crystal  symmetry  case  functional  remark  result
LiCaGaN2  P21/c  P substituting for N (site 2 of 2), 1 in 16  r2SCAN+D4  -  calculated widest DOS gap near the Fermi level EF 2.578 eV; calculated occupied-unoccupied gap 2.578 eV
FeBi₂  I4/mcm  (101) surface, 6.5-Å-thick slab  HSE  doubtful: it includes the strain energy of another functional's geometry  E_surf 0.33 J m-2
YPd₂Si  P6₃/mmc  (101̄0) surface, 3.7-Å-thick slab  r²SCAN  -  electron work function 3.53 eV
ZrPd₃  I4/mmm  neutral Pd_Zr, Zr-rich limit, 32-atom supercell  GGA-PBEsol  -  defect formation energy 3.73 eV
ordered Li₂RhAl₀.₂₅Ga₀.₇₅  P4̄3m  -  r²SCAN  -  electronic DOS in a window of about ±0.4 eV centered on the Fermi energy 0.302 states/eV per atom
ordered Ga₀.₇₅Al₀.₂₅P₀.₈₇₅Sb₀.₁₂₅  P1  Zn_Al (next to 2 P and 2 Sb), 1/4 substitution  HSE  -  calculated occupied-unoccupied gap 0.000 eV
ordered W₀.₅Mo₀.₅Se₁.₂₅Te₀.₇₅  Pm  neutral Mo_W (next to 5 Se and 1 Te), 24-site supercell  r2SCAN+rVV10  -  mean outward relaxation of the nearest neighbours around the defect 0.001 angstrom; maximum atomic displacement in the host lattice 0.009 angstrom
Au4Si  I-42m  -  GGA-PBEsol  -  electronic DOS in a window of about ±0.2 eV centered on the Fermi energy 0.124 states/eV per atom
InBSb₂  P3m1  -  r2SCAN+D3(BJ)  doubtful: it includes the strain energy of another functional's geometry  enthalpy of formation 0.39 eV atom⁻¹
TiIrO₄  -  (110) film, ~9 Å slab cut parallel to the {100} planes of the tetragonal parent structure  TM  -  electron work function 6.58 eV
SrAl₂Te₄  Cccm  Ge_Al, 1/8 substitution  PET-MAD-S 1.6+D3(BJ) (machine-learned potential)  -  energy of substitution 1.65 eV
NaBeP  P4/nmm  (100) surface, 11.2-Å-thick slab  HSE  -  calculated band gap Eg 1.98 eV
Ti₅VRh₆  Immm  (001) surface, 6.0-Å-thick slab  PET-OMAD-S (machine-learned potential)  -  E_surf 2.22 J m-2
Hf₃TaSe₈  P2/m  sheet, 1 monolayer  HSE06+D3(BJ)  doubtful: it includes the strain energy of another functional's geometry  enthalpy of formation -1.17 eV atom⁻¹
MgAl₂O₄  Cmcm  vanadium-for-Mg substitution, 1/10 substitution  GGA-PBEsol  -  calculated occupied-unoccupied gap 1.101 eV
Zr₂AgAl₂  P4/mbm  (100) surface, 6.6-Å-thick slab  HISS  -  electron work function 3.78 eV
K3NbO2SeS  Cm  -  SCAN  -  me* 1.07 mₑ
Co₂PdNi₂  I4/mmm  (110) surface, 3.6-Å-thick slab  HSE  doubtful: the cells may be in different spin or electronic states, so their differences needn't come from the stated change  magnetic moment 1.36 μB per atom
Ga₂B₄AsSb₅  Pmm2  -  PET-OMAD-S (machine-learned potential)  -  V/N 20.1 Å^3/atom
Ta₂NbWS₈  Pmm2  -  rVV10  -  electronic DOS in a window of about ±0.4 eV centered on the Fermi energy 0.569 states/eV per atom
C15 TaCo₂  Fd3̄m  W_Co, 1/16 substitution  GGA-PBEsol  -  electronic DOS in a window of about ±0.4 eV centered on the Fermi energy 1.347 states/eV per atom; spin polarisation near the Fermi level -2.22 %; total magnetization of the cell 1.153 Bohr magnetons; largest single-site spin moment (m_max) 0.130 Bohr magnetons
CoPtPdCu  P4mm  Fe substituting for Cu, 1 in 8  PET-OMat-S (machine-learned potential)  -  energy of substitution 0.00 eV
YGaSe₂  R3̄m  -  GLLB-SC  -  directionally averaged hole effective mass (harmonic mean) 0.243 mₑ
TaPt₃Ni  C2/c  (110) surface, 8.5-Å-thick slab  r²SCAN  -  electronic DOS in a window of about ±0.2 eV centered on the Fermi energy 0.876 states/eV per atom